At the DFT (r2SCAN) level, Ni3Co3Se8 in R-3m shows a CIELAB lightness L* of 78, a redness (a*) of -1, a b* of 3 and a C* of 3. At the r2SCAN+rVV10 level, Tl2YInI6 in R3 shows an Y–I nearest-neighbor distance of 3.02 Å, an In–I nearest-neighbor distance of 3.34 Å and a Tl–I nearest-neighbor distance of 3.46 Å. According to DFT (r2SCAN), monoclinic lithium magnesium alanate (LiMgAl3H12) in P21/c has a stiffness matrix element C44 of 9.6 GPa, a stiffness matrix element C55 of 11.0 GPa, a stiffness matrix element C66 of 12.5 GPa, a stiffness matrix element C15 of 1.4 GPa, a stiffness matrix element C25 of 0.6 GPa and a stiffness matrix element C35 of 2.2 GPa. At the r2SCAN+rVV10 level, orthorhombic CsBa2US5 in Immm shows an absolute value of the spin moment μS at the U site (SOC included) of 1.07 μB. According to r2SCAN shifted to the HSE06 gap + spin-orbit coupling, YAgTe2 in R-3m has a static refractive index n(0) of 2.55, an ε_inf of 6.50, an index of refraction at 589 nm of 2.92, a long-wavelength Δn of 0.219, a Δn at 589 nm of 0.264 and an E_onset (direct absorption, α = 1/μm) of 2.35 eV. At the r2SCAN+rVV10 level, orthorhombic Cs2RbGaSb2 in Ibam shows a Ga–Sb nearest-neighbor distance of 2.76 Å, a Rb–Sb nearest-neighbor distance of 3.60 Å and a Cs–Sb nearest-neighbor distance of 3.68 Å. According to DFT (r2SCAN), tetragonal ScCuAs2 in I4/mmm has a Sc 3d orbital occupancy per atom of 1.9, a normalized first moment of the occupied Sc 3d projected density of states about EF of -2.59 eV, a Cu 3d orbital occupancy per atom of 9.7, a normalized first moment of the occupied Cu 3d projected density of states about EF of -3.23 eV, an As 4s orbital occupancy per atom of 1.7 and a normalized first moment of the occupied As 4s projected density of states about EF of -11.26 eV. At the DFT (r2SCAN) level, tetragonal ZrTaFe2 in P4/mmm shows a shear modulus μ of 62.8 GPa, a Young's modulus of 168 GPa, a Poisson's ratio ν of 0.34, a ρ_calc of 10.5 g cm⁻³, a bulk modulus under hydrostatic loading of 170 GPa and a universal anisotropy factor AU of 0.44.